Simulation summary

Compound; System; Method; Remark; Bond dissociation energy at 0 K [eV]
cleavage of the Bi(NH2)–NH2 bond in gas-phase Bi(NH2)2; -; PBE0-D3(BJ)//ωB97X-D3(BJ); not checked against measurements; 1.93
the gas-phase dissociation Ta(OMe)4 → Ta(OMe)3 + OCH3; -; B2GP-PLYP-D3(BJ)//ωB97X-D3(BJ); not checked against measurements; 3.83
vapor-phase elimination of atomic I from ICN to give CN; parent molecule: cyanogen iodide; ωB97M-V//ωB97X-D3(BJ); not checked against measurements; 3.48
gas-phase dissociation Zr(NEtMe)2 → Zr(NEtMe) + NEtMe; -; r²SCAN-D4//ωB97X-D3(BJ); "not checked against measurements; a ground state's spin is unsure"; 3.84